Simulation summary

PBEsol predicts that the band of the O-H stretch of hydrogen-bonded OH bonded to Si (the higher in wavenumber of 2 such; one mode per cell) at the reacting site after the step O-H* + SiMe3(OMe) → O-SiMe2(OMe)* + CH4 on SiO2(101) (α-cristobalite, 4.9 single silanols/nm²) (cell area 1.6 nm²) (remark: the product may have lower forms) has an avg. bond length (stretching bonds) of 0.987 Å.